The C-Al pair (CO–AlZr) in baddeleyite (zirconium(IV) oxide) (charge 0, spin 1/2, on the O site with 3 Zr at a mean 2.09 Å, about C1 symmetry, nucleus: O with 3 Zr at 2.03 to 2.17 Å, 2.98 Å from the atom with the most spin) was studied in PBEsol on HSE06 geometries (remark: this charge is never the stable one), where its ¹⁷O A_iso equals -6.53 MHz, its axial component of the ¹⁷O hyperfine tensor, (A∥ − A_iso)/2 equals -2.65 MHz, its nuclear quadrupole coupling constant of ¹⁷O equals 0.44 MHz and its N↑ − N↓ in the atom's Voronoi cell equals 0.022 electrons.
The Si-Ge pair (SiAl–GeAl) in alpha-aluminum(III) oxide (charge +1, spin 1/2, about C1 symmetry, nucleus: O with 3 Al at 1.85 to 1.98 Å and 1 Ge at 1.95 Å, 1.95 Å from the atom with the most spin) was studied in HSE (remark: this charge is never the stable one), where its ¹⁷O A_iso equals -150 MHz, its axial component of the ¹⁷O hyperfine tensor, (A∥ − A_iso)/2 equals -21.2 MHz, its nuclear quadrupole coupling constant of ¹⁷O equals 2.78 MHz, its nuclear quadrupole coupling asymmetry η equals 0.71, its N↑ − N↓ in the atom's Voronoi cell equals 0.127 electrons and its spin-up minus spin-down s occupation in the atom's PAW sphere equals 0.017 electrons.
Within r2SCAN on HSE06 geometries, the F-Ba pair (FO–BaHf) in monoclinic hafnium(IV) oxide (space group P2_1/c, monoclinic) (charge 0, spin 1/2, on the O site with 3 Hf at a mean 2.08 Å, about C1 symmetry, nucleus: O with 1 O at 2.04 Å and 4 Hf at 2.13 to 2.76 Å, with the most spin) (remark: this charge is never the stable one; in a test radical the isotropic part was over 25% off the all-electron value) is found to have a ¹⁷O A_iso of -109 MHz and an axial component of the ¹⁷O hyperfine tensor, (A∥ − A_iso)/2 of -83.2 MHz.
Within PBEsol on HSE06 geometries, the H-Hf pair (H_i–Hf_Y) in cubic yttrium sesquioxide (charge -1, spin 1/2, on the Y site with 6 O at a mean 2.28 Å, about C1 symmetry, nucleus: O with 4 Y at 2.22 to 2.29 Å, 4.46 Å from the atom with the most spin) is found to have a ¹⁷O A_iso of -12.3 MHz, an axial component of the ¹⁷O hyperfine tensor, (A∥ − A_iso)/2 of -2.87 MHz, a nuclear quadrupole coupling constant of ¹⁷O of -0.90 MHz and a N↑ − N↓ in the atom's Voronoi cell of 0.058 electrons.
C on O's site next to Cl on O's site in beta-Ga2O3 (space group C2/m) (charge 0, spin 1/2, on the O site with 3 Ga at a mean 1.91 Å and the O site with 4 Ga at a mean 2.01 Å, about Cs symmetry, nucleus: O with 4 Ga at 1.86 to 2.14 Å, 2.79 Å from the atom with the most spin, mean of 2 alike) was studied in HSE (remark: this charge is never the stable one), where its ¹⁷O A_iso equals -14.9 MHz, its axial component of the ¹⁷O hyperfine tensor, (A∥ − A_iso)/2 equals -5.69 MHz, its nuclear quadrupole coupling constant of ¹⁷O equals -2.94 MHz, its nuclear quadrupole coupling asymmetry η equals 0.89, its N↑ − N↓ in the atom's Voronoi cell equals 0.031 electrons and its spin-up minus spin-down s occupation in the atom's PAW sphere equals 0.002 electrons.
The N-N pair (NO–NO) in periclase (magnesium monoxide) (charge +3, spin 1/2, about C2v symmetry, nucleus: O with 6 Mg at 1.91 to 2.18 Å, 3.03 Å from the atom with the most spin, mean of 2 alike) was studied in PBEsol on HSE06 geometries, where its ¹⁷O A_iso equals -1.67 MHz, its axial component of the ¹⁷O hyperfine tensor, (A∥ − A_iso)/2 equals -1.25 MHz, its nuclear quadrupole coupling constant of ¹⁷O equals -0.61 MHz and its N↑ − N↓ in the atom's Voronoi cell equals 0.007 electrons.
Within HSE, the Cu-C pair (Cu_i–C_O) in low quartz (silicon(IV) oxide) (charge +2, spin 1/2, about C1 symmetry, nucleus: O with 2 Si at 1.60 to 1.61 Å, 2.67 Å from the atom with the most spin) (remark: may be spin-contaminated) is found to have a ¹⁷O A_iso of -22.7 MHz, an axial component of the ¹⁷O hyperfine tensor, (A∥ − A_iso)/2 of -5.08 MHz, a nuclear quadrupole coupling constant of ¹⁷O of -4.95 MHz, a nuclear quadrupole coupling asymmetry η of 0.13, a N↑ − N↓ in the atom's Voronoi cell of 0.035 electrons and a spin-up minus spin-down s occupation in the atom's PAW sphere of 0.003 electrons.
Within r2SCAN on HSE06 geometries, the O-B pair (ON–BSi) in sinoite (disilicon dinitride oxide) (charge +1, spin 1/2, about C1 symmetry, nucleus: O with 2 Si at 1.61 to 1.66 Å, 2.73 Å from the atom with the most spin) (remark: in a test radical the isotropic part was over 25% off the all-electron value) is found to have a ¹⁷O A_iso of -8.50 MHz and an axial component of the ¹⁷O hyperfine tensor, (A∥ − A_iso)/2 of -4.89 MHz.